Relaxed structures from a DFT study of As on O's site at the threading mixed (a+c) dislocation in ZnO (P63mc)

They can include metastable forms and reference structures, such as a clean host or a free molecule. Learned potentials proposed many of the starting structures, and made any amorphous part.

The defect in the dipole's cell (AsO335Zn336, charge +1), relaxed in r2SCAN:
672
Lattice="19.4025 -19.5811 2.2742 19.1206 19.5811 -3.3933 0 0 10.4225" pbc="T T T"
O 13.834 12.166 -2.143
O 21.892 9.305 -1.952
O 23.551 12.127 -1.977
O 17.08 12.114 -1.936
O 20.34 12.106 -1.892
Zn 28.358 7.495 -1.781
O 18.918 14.908 -1.758
O 22.145 14.923 -1.788
O 15.629 15.019 -1.817
Zn 13.815 10.233 -1.608
Zn 26.729 10.253 -1.618
O 20.893 17.712 -1.561
Zn 15.413 7.329 -1.489
O 17.7 17.729 -1.526
Zn 26.883 4.757 -1.388
Zn 25.153 7.492 -1.436
Zn 17.019 10.204 -1.378
Zn 23.515 10.261 -1.382
Zn 15.448 13.078 -1.368
Zn 25.184 13.058 -1.397
Zn 18.691 7.414 -1.296
Zn 21.946 7.46 -1.279
Zn 20.279 10.225 -1.304
Zn 21.963 13.037 -1.257
Zn 23.721 4.699 -1.162
Zn 18.716 13.009 -1.241
Zn 28.884 2.117 -1.077
Zn 20.507 4.666 -1.112
Zn 17.319 15.835 -1.088
Zn 20.545 15.824 -1.077
Zn 35.751 0.903 -0.928
Zn 32.548 1.293 -0.943
Zn 22.534 1.912 -0.858
Zn 25.707 1.967 -0.94
Zn 19.345 1.901 -0.836
Zn 19.321 18.63 -0.827
Zn 30.634 -0.477 -0.742
O 32.915 4.774 -0.674
Zn 24.465 -0.867 -0.565
Zn 27.54 -0.707 -0.56
O 8.454 1.932 -0.507
O 11.653 1.877 -0.531
Zn 34.602 3.762 -0.422
O 7.221 4.694 -0.277
Zn 26.487 -3.639 -0.203
Zn 13.008 0.546 -0.219
O 10.553 4.608 -0.115
O 9.029 7.455 -0.072
Zn 6.852 0.924 0.026
Zn 10.03 0.866 0.004
O 29.872 4.776 0.009
Zn 28.392 -6.405 0.11
Zn 17.023 -3.751 0.135
Zn 3.655 0.913 0.057
O 10.698 10.28 0.086
O 12.307 7.359 0.194
O 28.262 7.535 0.184
Zn 5.586 3.725 0.259
Zn 8.834 3.699 0.318
O 26.659 10.296 0.35
Zn 31.578 4.013 0.419
O 13.958 4.386 0.36
Zn 7.356 6.524 0.444
O 13.886 10.246 0.387
As 31.292 -4.067 0.543
Zn 12.127 3.552 0.523
O 15.476 7.333 0.509
O 25.116 7.487 0.532
Zn 31.572 -6.468 0.612
O 12.34 -4.733 0.629
O 26.852 4.707 0.578
Zn 10.592 6.442 0.621
Zn 29.936 6.641 0.605
O 17.059 10.217 0.61
O 23.481 10.284 0.591
O 15.532 13.098 0.624
O 25.122 13.114 0.576
Zn 15.577 -6.581 0.675
O 18.719 7.398 0.689
O 21.946 7.445 0.696
O 20.28 10.24 0.675
O 18.731 13.051 0.743
O 21.935 13.08 0.721
O 10.739 -7.492 0.793
O 33.949 -1.632 0.79
O 17.25 4.536 0.778
O 23.74 4.645 0.811
Zn 12.234 9.239 0.834
Zn 28.332 9.387 0.805
O 28.974 1.965 0.901
O 20.53 4.618 0.872
O 17.327 15.888 0.901
O 20.52 15.884 0.905
Zn 14.041 -3.933 1.033
O 32.575 1.359 1.03
O 25.793 1.847 1.041
Zn 13.827 6.298 0.957
O 35.784 1.045 1.054
O 19.374 1.824 1.149
O 22.581 1.843 1.123
Zn 28.491 3.845 1.135
Zn 26.773 6.6 1.068
Zn 15.424 9.216 1.121
Zn 25.124 9.352 1.126
Zn 13.884 12.093 1.064
O 19.266 18.69 1.15
O 7.587 -7.468 1.185
Zn 12.42 -6.595 1.212
O 9.295 -4.693 1.208
Zn 33.563 -3.494 1.23
O 30.635 -0.589 1.19
O 16.166 1.708 1.177
Zn 17.086 6.45 1.271
Zn 23.581 6.539 1.313
Zn 18.67 9.281 1.281
Zn 21.915 9.321 1.285
Zn 17.104 12.072 1.279
Zn 20.353 12.092 1.339
Zn 23.572 12.127 1.262
Zn 10.816 -9.342 1.393
O 24.547 -0.959 1.413
O 27.732 -0.947 1.39
Zn 15.582 3.61 1.359
Zn 25.366 3.743 1.45
Zn 20.35 6.516 1.378
Zn 15.714 14.892 1.416
Zn 22.146 14.899 1.448
O 6.202 -4.639 1.481
O 11.331 -1.955 1.512
O 14.925 -1.383 1.545
O 18.122 -1.027 1.542
O 21.341 -0.965 1.468
Zn 35.601 -0.855 1.513
Zn 18.901 3.716 1.549
O 34.524 3.889 1.533
Zn 18.933 14.873 1.473
Zn 32.515 -0.609 1.601
Zn 22.159 3.734 1.562
Zn 9.249 -6.577 1.7
O 8.17 -1.829 1.663
O 12.967 0.577 1.734
Zn 27.466 1.014 1.741
Zn 17.688 17.668 1.712
Zn 20.879 17.676 1.674
Zn 10.944 -3.844 1.758
O 20.14 -3.762 1.841
O 26.683 -3.76 1.787
O 23.37 -3.749 1.752
O 4.972 -1.838 1.772
Zn 24.208 0.954 1.82
Zn 30.708 1.553 1.771
Zn 34.231 1.977 1.842
Zn 17.822 0.897 1.915
Zn 20.993 0.943 1.875
O 23.359 -14.884 1.972
O 21.915 -6.546 2.013
O 25.164 -6.535 1.973
O 10.05 0.946 1.975
O 3.68 0.957 2.036
O 6.882 0.978 2.004
O 20.141 -14.888 2.056
O 21.904 -12.112 2.117
O 25.151 -12.098 2.087
O 23.577 -9.322 2.092
O 26.844 -9.303 2.139
O 28.462 -6.477 2.114
O 16.968 -3.888 2.095
O 30.238 -3.77 2.122
Zn 7.827 -3.718 2.094
Zn 26.156 -1.846 2.13
Zn 29.43 -1.771 2.078
Zn 14.851 0.622 2.1
O 20.346 -9.341 2.203
O 18.698 -6.594 2.214
Zn 22.958 -1.85 2.176
O 5.61 3.775 2.242
O 16.983 -14.829 2.262
O 18.695 -12.091 2.292
Zn 4.64 -3.724 2.252
Zn 19.763 -1.862 2.251
Zn 13.052 -1.47 2.335
Zn 9.831 -0.98 2.348
O 31.376 3.686 2.263
O 8.878 3.772 2.306
Zn 19.854 -18.692 2.391
Zn 25.001 -4.63 2.448
Zn 16.585 -1.979 2.36
Zn 6.597 -0.926 2.444
O 7.379 6.566 2.425
O 17.118 -9.33 2.48
Zn 21.773 -4.645 2.499
Zn 3.385 -0.937 2.512
O 12.211 3.664 2.525
Zn 21.771 -15.877 2.568
O 15.489 -12.074 2.626
O 15.49 -6.548 2.639
Zn 28.34 -4.572 2.567
Zn 33.052 4.662 2.585
O 10.636 6.489 2.607
O 29.852 6.542 2.571
Zn 18.587 -15.895 2.692
Zn 23.536 -13.057 2.685
Zn 25.203 -10.237 2.728
Zn 23.547 -7.438 2.657
Zn 26.79 -7.406 2.677
O 31.731 -6.434 2.687
Zn 18.633 -4.696 2.691
Zn 11.734 1.727 2.69
Zn 5.29 1.879 2.724
Zn 8.496 1.864 2.726
Zn 20.328 -13.071 2.785
Zn 21.986 -10.262 2.769
Zn 28.427 -10.259 2.848
Zn 20.357 -7.469 2.781
Zn 2.093 1.86 2.768
O 12.28 9.259 2.83
O 28.258 9.325 2.771
O 13.919 -9.307 2.898
O 13.845 -3.668 2.886
Zn 7.238 4.662 2.949
Zn 17.157 -13.035 3.036
Zn 18.784 -10.251 2.962
Zn 30.023 -7.416 2.952
O 13.882 6.307 2.96
O 26.698 6.521 3.036
O 12.311 -12.048 3.1
Zn 17.167 -7.466 3.08
O 28.36 3.697 3.104
Zn 10.535 4.561 3.097
Zn 8.997 7.441 3.147
O 15.452 9.224 3.117
O 25.079 9.316 3.095
O 13.896 12.148 3.064
O 12.331 -6.508 3.18
Zn 15.503 -4.66 3.185
O 33.542 -3.578 3.211
Zn 30.036 4.718 3.248
O 23.555 12.124 3.234
Zn 15.596 -10.239 3.31
O 17.115 6.42 3.259
O 23.536 6.485 3.286
O 18.678 9.271 3.264
O 21.897 9.299 3.26
Zn 10.637 10.258 3.304
O 17.11 12.094 3.271
O 20.351 12.1 3.319
O 10.73 -9.281 3.36
Zn 31.856 -4.591 3.369
O 15.646 3.535 3.365
O 25.288 3.661 3.419
O 20.341 6.475 3.357
Zn 12.24 7.341 3.402
Zn 28.356 7.493 3.43
O 22.147 14.922 3.426
O 15.667 14.956 3.409
Zn 13.994 -12.98 3.469
Zn 14.005 -7.465 3.546
O 35.526 -0.83 3.485
O 18.906 3.651 3.537
O 22.122 3.661 3.541
Zn 13.841 4.38 3.542
O 18.921 14.905 3.46
O 32.466 -0.596 3.564
Zn 13.824 10.226 3.624
Zn 26.73 10.251 3.593
O 9.162 -6.504 3.667
O 10.804 -3.707 3.722
O 27.364 0.927 3.714
O 30.621 1.337 3.729
Zn 15.415 7.322 3.726
O 17.675 17.712 3.696
O 20.885 17.711 3.656
Zn 12.408 -10.209 3.761
O 24.137 0.866 3.799
O 34.229 2.091 3.818
Zn 26.887 4.743 3.822
Zn 25.156 7.485 3.775
Zn 17.032 10.19 3.837
Zn 23.519 10.258 3.83
Zn 25.187 13.057 3.815
Zn 12.511 -4.676 3.878
O 17.779 0.825 3.891
O 20.946 0.863 3.852
Zn 18.696 7.406 3.917
Zn 21.952 7.453 3.932
Zn 20.286 10.22 3.909
Zn 15.486 13.03 3.878
Zn 10.84 -7.448 4.04
Zn 33.891 -1.778 4.024
Zn 17.211 4.587 3.989
Zn 23.733 4.683 4.044
Zn 18.731 13.003 3.973
Zn 21.97 13.035 3.957
O 7.736 -3.636 4.065
O 26.097 -1.923 4.099
O 29.307 -1.91 4.069
O 14.771 0.569 4.059
Zn 20.514 4.659 4.1
Zn 20.548 15.822 4.14
O 4.583 -3.659 4.228
O 19.709 -1.939 4.227
O 22.905 -1.925 4.151
Zn 28.897 2.102 4.158
Zn 17.32 15.818 4.153
O 16.585 -2.108 4.335
O 12.963 -1.332 4.298
O 9.738 -0.886 4.333
Zn 35.774 0.946 4.296
Zn 32.542 1.292 4.287
Zn 25.74 1.924 4.255
O 19.874 -18.634 4.372
Zn 7.634 -7.457 4.431
O 24.946 -4.681 4.427
O 6.521 -0.85 4.423
Zn 30.665 -0.551 4.378
Zn 16.148 1.842 4.388
Zn 19.352 1.896 4.375
Zn 22.549 1.9 4.35
Zn 19.302 18.624 4.383
O 21.779 -15.83 4.546
Zn 9.332 -4.723 4.457
O 21.702 -4.696 4.472
O 3.325 -0.874 4.49
Zn 27.665 -0.83 4.543
O 32.924 4.797 4.533
O 23.516 -7.453 4.635
O 28.305 -4.603 4.578
Zn 24.504 -0.886 4.65
O 18.577 -15.816 4.667
O 23.537 -13.022 4.662
O 21.958 -10.247 4.742
O 25.203 -10.222 4.708
O 20.291 -7.486 4.75
O 26.787 -7.422 4.668
O 18.532 -4.76 4.657
Zn 6.207 -4.661 4.722
Zn 21.313 -0.894 4.694
O 2.039 1.913 4.744
O 5.245 1.933 4.702
O 8.458 1.932 4.704
O 11.656 1.877 4.68
O 20.305 -13.031 4.758
O 28.457 -10.237 4.835
Zn 11.251 -2.083 4.755
Zn 14.892 -1.309 4.777
Zn 18.101 -0.918 4.765
Zn 34.6 3.773 4.784
O 18.727 -10.244 4.93
Zn 26.552 -3.663 4.942
Zn 8.136 -1.883 4.895
O 7.223 4.692 4.933
O 17.099 -12.994 5
O 17.071 -7.506 5.046
O 30.066 -7.417 4.95
Zn 23.322 -3.688 4.966
Zn 4.95 -1.875 5.005
Zn 13.01 0.545 4.992
Zn 18.314 -17.707 5.136
O 15.342 -4.772 5.139
Zn 20.131 -3.683 5.071
O 10.555 4.609 5.096
O 9.028 7.451 5.136
Zn 23.4 -14.913 5.206
Zn 21.911 -6.494 5.248
Zn 25.129 -6.489 5.209
Zn 29.836 -3.527 5.216
Zn 6.856 0.924 5.237
Zn 10.034 0.866 5.216
O 29.858 4.799 5.21
Zn 20.211 -14.917 5.295
Zn 25.153 -12.103 5.316
O 15.508 -10.263 5.275
Zn 23.577 -9.3 5.324
Zn 28.374 -6.472 5.319
Zn 17.027 -3.753 5.345
Zn 3.663 0.914 5.269
O 10.686 10.278 5.295
O 13.888 -13.034 5.431
Zn 21.94 -12.115 5.355
Zn 20.379 -9.317 5.444
Zn 26.808 -9.289 5.359
O 31.677 -4.435 5.364
O 12.305 7.367 5.403
O 28.256 7.547 5.394
Zn 17.078 -14.881 5.509
Zn 18.762 -12.105 5.537
O 13.894 -7.515 5.51
Zn 18.733 -6.54 5.458
Zn 5.589 3.725 5.471
Zn 8.837 3.699 5.529
Zn 31.574 4.072 5.621
O 13.957 4.393 5.571
O 13.856 10.297 5.616
O 26.654 10.302 5.561
O 12.316 -10.26 5.725
Zn 17.183 -9.339 5.724
Zn 31.618 -6.488 5.72
Zn 12.129 3.553 5.734
Zn 7.357 6.521 5.655
O 15.467 7.354 5.723
O 25.11 7.495 5.742
O 12.341 -4.733 5.84
O 26.847 4.723 5.786
Zn 10.593 6.444 5.831
Zn 29.932 6.66 5.819
O 17.045 10.236 5.823
O 23.475 10.29 5.802
O 25.115 13.117 5.788
Zn 15.575 -12.121 5.87
Zn 15.577 -6.581 5.885
O 18.712 7.409 5.902
O 21.938 7.455 5.906
O 20.27 10.249 5.888
O 15.474 13.113 5.863
O 21.923 13.084 5.933
O 10.74 -7.493 6.004
O 33.863 -1.723 6.017
O 17.244 4.546 5.989
O 23.726 4.661 6.017
Zn 12.224 9.246 6.048
Zn 28.328 9.397 6.018
O 18.704 13.057 5.955
Zn 14.004 -9.352 6.144
O 28.972 1.99 6.129
O 20.522 4.627 6.083
O 17.231 15.876 6.134
O 20.483 15.881 6.12
Zn 14.043 -3.932 6.243
Zn 33.481 -3.626 6.21
O 25.756 1.885 6.233
Zn 13.825 6.305 6.169
Zn 12.414 -12.101 6.347
O 30.649 -0.559 6.316
O 35.779 1 6.278
O 32.595 1.341 6.258
O 22.566 1.855 6.331
Zn 28.489 3.872 6.348
Zn 26.769 6.613 6.279
Zn 15.402 9.247 6.327
Zn 25.119 9.36 6.337
Zn 13.779 12.174 6.273
O 7.589 -7.47 6.396
Zn 12.42 -6.595 6.423
O 9.296 -4.694 6.42
O 16.161 1.713 6.388
O 19.366 1.831 6.359
O 19.232 18.682 6.359
O 27.598 -0.852 6.501
Zn 17.077 6.462 6.48
Zn 23.573 6.551 6.523
Zn 18.655 9.294 6.492
Zn 21.906 9.33 6.495
Zn 17.065 12.096 6.496
Zn 23.563 12.133 6.474
Zn 10.815 -9.343 6.604
O 24.507 -0.939 6.626
Zn 15.579 3.614 6.569
Zn 20.343 6.525 6.589
Zn 20.334 12.103 6.55
Zn 15.531 14.948 6.599
O 6.204 -4.64 6.692
O 11.33 -1.956 6.723
O 21.32 -0.957 6.676
Zn 35.541 -0.908 6.718
Zn 25.353 3.769 6.655
O 34.529 3.885 6.741
Zn 18.874 14.884 6.681
Zn 22.122 14.906 6.659
O 14.921 -1.381 6.755
O 18.113 -1.023 6.752
Zn 32.493 -0.613 6.844
Zn 18.895 3.722 6.759
Zn 22.151 3.743 6.771
Zn 9.25 -6.578 6.911
O 23.318 -3.745 6.95
O 26.522 -3.716 6.927
O 8.169 -1.829 6.874
O 12.965 0.577 6.945
Zn 27.415 1.07 6.931
Zn 17.64 17.669 6.915
Zn 20.855 17.677 6.881
Zn 10.945 -3.845 6.97
O 20.121 -3.759 7.049
O 4.969 -1.838 6.985
Zn 24.19 0.971 7.029
Zn 30.725 1.59 6.973
Zn 34.247 1.975 7.049
O 18.255 -17.652 7.111
Zn 17.816 0.901 7.125
Zn 20.983 0.949 7.084
O 23.362 -14.885 7.183
O 21.906 -6.547 7.224
O 25.153 -6.532 7.194
Zn 29.283 -1.523 7.184
O 10.049 0.945 7.186
O 3.678 0.956 7.249
O 6.88 0.977 7.215
O 20.149 -14.882 7.266
O 21.906 -12.112 7.328
O 25.149 -12.106 7.296
O 23.574 -9.326 7.301
O 26.829 -9.323 7.345
O 28.409 -6.536 7.311
O 16.96 -3.886 7.305
Zn 7.828 -3.718 7.306
O 29.774 -3.589 7.297
Zn 14.849 0.623 7.311
O 20.345 -9.342 7.414
O 18.695 -6.593 7.424
Zn 22.93 -1.847 7.38
Zn 26.116 -1.81 7.354
O 16.987 -14.825 7.474
O 18.697 -12.089 7.503
Zn 4.642 -3.725 7.465
Zn 19.75 -1.861 7.463
Zn 13.05 -1.47 7.546
O 31.376 3.699 7.451
O 5.608 3.773 7.454
O 8.877 3.771 7.518
Zn 19.866 -18.685 7.603
Zn 16.58 -1.978 7.571
Zn 9.831 -0.981 7.559
O 7.376 6.562 7.636
O 17.119 -9.327 7.69
O 31.638 -6.383 7.726
Zn 28.05 -4.659 7.655
Zn 21.742 -4.648 7.713
Zn 24.919 -4.628 7.67
Zn 3.38 -0.939 7.724
Zn 6.595 -0.926 7.656
O 12.212 3.663 7.737
Zn 21.775 -15.875 7.78
O 15.494 -12.066 7.835
O 15.488 -6.546 7.85
Zn 31.502 -4.44 7.815
Zn 33.06 4.655 7.8
O 10.635 6.484 7.818
O 29.854 6.545 7.784
Zn 18.596 -15.88 7.909
Zn 23.535 -13.061 7.898
Zn 25.191 -10.25 7.944
Zn 23.533 -7.445 7.868
Zn 26.749 -7.446 7.922
Zn 18.622 -4.696 7.904
Zn 11.733 1.726 7.901
Zn 5.288 1.877 7.936
Zn 8.495 1.862 7.937
Zn 20.33 -13.067 7.998
Zn 21.983 -10.263 7.981
Zn 20.35 -7.471 7.993
Zn 2.088 1.857 7.98
O 12.272 9.25 8.042
O 28.258 9.328 7.984
Zn 28.42 -10.265 8.059
O 13.919 -9.304 8.11
O 13.841 -3.666 8.096
Zn 17.157 -13.029 8.246
Zn 18.783 -10.25 8.173
Zn 29.989 -7.418 8.17
O 33.27 -3.647 8.246
Zn 7.236 4.659 8.161
O 13.882 6.306 8.171
O 26.696 6.533 8.246
O 12.312 -12.041 8.312
Zn 17.164 -7.464 8.292
O 28.361 3.727 8.313
Zn 10.534 4.557 8.308
O 15.447 9.23 8.321
O 25.077 9.321 8.306
O 12.329 -6.506 8.391
Zn 15.498 -4.659 8.397
Zn 8.994 7.433 8.36
Zn 15.597 -10.232 8.522
Zn 30.048 4.723 8.468
O 17.112 6.424 8.468
O 23.531 6.496 8.497
O 18.668 9.281 8.476
Zn 10.625 10.249 8.511
O 10.728 -9.276 8.57
O 15.646 3.537 8.576
O 25.277 3.689 8.627
O 20.336 6.482 8.568
Zn 12.239 7.336 8.615
Zn 14.001 -12.96 8.684
O 35.442 -0.88 8.686
O 18.903 3.655 8.748
Zn 14.003 -7.461 8.757
O 32.408 -0.613 8.8
O 22.116 3.671 8.752
Zn 13.841 4.38 8.753
O 9.158 -6.502 8.879
O 10.8 -3.706 8.933
O 27.316 0.993 8.916
O 30.631 1.389 8.939
Zn 12.407 -10.201 8.972
O 24.123 0.886 9.012
O 34.234 2.084 9.023
Zn 12.508 -4.674 9.09
O 29.136 -1.542 9.12
O 17.776 0.827 9.102
O 20.938 0.868 9.063
Zn 33.787 -1.861 9.224
Zn 17.209 4.592 9.2
Zn 10.837 -7.444 9.252
O 7.729 -3.635 9.277
O 26.07 -1.898 9.335
O 14.769 0.57 9.271
O 4.567 -3.658 9.441
O 19.701 -1.938 9.44
O 22.884 -1.922 9.36
Zn 29.595 -3.349 9.494
O 16.582 -2.107 9.547
O 12.96 -1.331 9.51
O 9.734 -0.886 9.545
O 19.87 -18.641 9.584
Zn 7.629 -7.451 9.643
O 6.513 -0.85 9.635
Zn 16.146 1.844 9.6
Zn 9.327 -4.72 9.669
O 21.689 -4.697 9.688
O 24.91 -4.67 9.653
O 28.117 -4.606 9.666
O 3.309 -0.876 9.702
O 21.777 -15.832 9.759
O 23.515 -7.454 9.844
O 18.574 -15.83 9.884
O 23.536 -13.022 9.875
O 25.204 -10.219 9.923
O 26.799 -7.413 9.904
O 18.526 -4.761 9.87
Zn 6.196 -4.657 9.934
Zn 21.298 -0.886 9.909
O 5.239 1.933 9.914
O 20.304 -13.035 9.971
O 28.447 -10.252 10.044
O 21.958 -10.248 9.955
O 20.29 -7.488 9.962
Zn 11.248 -2.081 9.967
Zn 14.889 -1.308 9.99
Zn 18.095 -0.915 9.978
O 2.029 1.909 9.956
O 18.727 -10.246 10.142
Zn 8.13 -1.881 10.106
O 17.099 -12.996 10.211
O 30.048 -7.446 10.161
Zn 23.293 -3.677 10.193
Zn 4.939 -1.873 10.215
O 17.07 -7.508 10.258
Zn 20.12 -3.681 10.286
Zn 18.306 -17.725 10.351
Zn 23.399 -14.914 10.418
Zn 25.129 -6.486 10.414
O 15.34 -4.773 10.351
Zn 20.208 -14.922 10.508
Zn 25.154 -12.102 10.529
O 15.508 -10.265 10.487
Zn 23.577 -9.299 10.538
Zn 21.911 -6.496 10.46
O 13.89 -13.039 10.646
Zn 21.939 -12.116 10.568
Zn 26.814 -9.284 10.576
Zn 17.08 -14.882 10.721
Zn 18.762 -12.106 10.749
Zn 20.379 -9.319 10.657
O 13.893 -7.515 10.721
Zn 18.731 -6.541 10.67
O 12.316 -10.26 10.936
Zn 17.183 -9.341 10.936
Zn 15.577 -12.123 11.084
Zn 14.005 -9.352 11.356
Zn 12.418 -12.1 11.558
O 18.234 -17.673 12.324
